[DFT-r2SCAN] Si3Ge (P-4m2) with B on 6.25% of the Ge sites (7.5×10²⁰ cm⁻³), ordered alloy, periodic array of neutral dopants, at the undoped r2SCAN lattice, no spin-orbit coupling (remark: the same calculation in HSE06 missed its lab check): optical effective mass of the holes = 0.347 m_e, unscreened plasma energy = 1.73 eV
[TASK on r2SCAN geometries] F-43m SiGe containing 7.3×10²⁰ cm⁻³ of Ga_Ge defects (3.12% of Ge sites), ordered alloy, periodically repeated neutral dopants, lattice constants fixed at the undoped r2SCAN values, no SOC (remark: the same calculation in HSE06 missed its lab check): optical effective mass of the holes = 0.294 m_e, unscreened plasma energy = 1.85 eV
[HSE06 on r2SCAN geometries] P-4m2 Si3Ge with 7.5×10²⁰ B atoms/cm³ occupying 2.08% of the Si positions, ordered alloy, periodic array of neutral dopants, site beside 4 Si, at the undoped r2SCAN lattice, site symmetry -42m, no spin-orbit coupling (remark: this method missed its lab check; another form is close in energy, and other methods may prefer it): optical effective mass of the holes = 0.344 m_e, unscreened plasma energy = 1.74 eV
[DFT-r2SCAN] F-43m SiGe containing 7.3×10²⁰ cm⁻³ of Ga_Si defects (3.12% of Si sites), ordered alloy, periodically repeated neutral dopants, lattice constants fixed at the undoped r2SCAN values, no SOC (remark: the same calculation in HSE06 missed its lab check): optical effective mass of the holes = 0.318 m_e, unscreened plasma energy = 1.78 eV
[LAK on r2SCAN+rVV10 geometries] Ta-doped 2H-MoTe2 (P63/mmc) with 3.12% of Mo sites substituted (4.1×10²⁰ cm⁻³), ordered uncharged dopants in a bulk layered crystal, r2SCAN+rVV10-optimized lattice of the undoped material, spin-orbit effects ignored (remark: the same calculation in HSE06 missed its lab check; the sampled k-points may miss some valleys): optical effective mass of the holes = 1.13 m_e, unscreened plasma energy = 0.703 eV
[DFT-r2SCAN] 3C-SiC (F-43m) with Ga on 3.12% of the Si sites (1.5×10²¹ cm⁻³), periodic array of neutral dopants, at the undoped r2SCAN lattice, no spin-orbit coupling (remark: the same calculation in HSE06 missed its lab check): optical effective mass of the holes = 0.743 m_e, unscreened plasma energy = 1.67 eV
[TASK on r2SCAN+rVV10 geometries] Ta-doped 2H-MoS2 (P63/mmc) with 2% of Mo sites substituted (3.7×10²⁰ cm⁻³), ordered uncharged dopants in a bulk layered crystal, r2SCAN+rVV10-optimized lattice of the undoped material, spin-orbit effects ignored (remark: the same calculation in HSE06 missed its lab check): optical effective mass of the holes = 0.769 m_e, unscreened plasma energy = 0.813 eV
[TASK on r2SCAN geometries] Si (Fd-3m) with In on 1.85% of the Si sites (9.2×10²⁰ cm⁻³), periodic array of neutral dopants, at the undoped r2SCAN lattice, no spin-orbit coupling (remark: the same calculation in HSE06 missed its lab check; the mass is rough, as the band is strongly mixed): optical effective mass of the holes = 0.355 m_e, unscreened plasma energy = 1.89 eV
[r2SCAN on r2SCAN+rVV10 geometries] P-doped 2H-WS2 (P63/mmc) with 1.56% of S sites substituted (5.7×10²⁰ cm⁻³), ordered uncharged dopants in a bulk layered crystal, r2SCAN+rVV10-optimized lattice of the undoped material, spin-orbit effects ignored (remark: the same calculation in HSE06 missed its lab check): optical effective mass of the holes = 0.811 m_e, unscreened plasma energy = 0.989 eV
[LAK on r2SCAN+rVV10 geometries] Ta-doped 2H-WSe2 (P63/mmc) with 2% of W sites substituted (3.2×10²⁰ cm⁻³), ordered uncharged dopants in a bulk layered crystal, r2SCAN+rVV10-optimized lattice of the undoped material, spin-orbit effects ignored (remark: the same calculation in HSE06 missed its lab check; the sampled k-points may miss some valleys): optical effective mass of the holes = 0.859 m_e, unscreened plasma energy = 0.720 eV
[LAK on r2SCAN geometries] Si (Fd-3m) with Ga on 0.781% of the Si sites (3.9×10²⁰ cm⁻³), periodic array of neutral dopants, at the undoped r2SCAN lattice, no spin-orbit coupling (remark: the same calculation in HSE06 missed its lab check): optical effective mass of the holes = 0.378 m_e, unscreened plasma energy = 1.19 eV
[LAK on r2SCAN+rVV10 geometries] 2H-WSe2 (space group P63/mmc) doped with 2.0×10²¹ cm⁻³ tantalum occupying 12.5% of the tungsten sites, ordered uncharged dopants in a bulk layered crystal, r2SCAN+rVV10-optimized lattice of the undoped material, spin-orbit effects ignored (remark: the same calculation in HSE06 missed its lab check; the sampled k-points may miss some valleys): optical effective mass of the holes = 0.906 m_e, unscreened plasma energy = 1.75 eV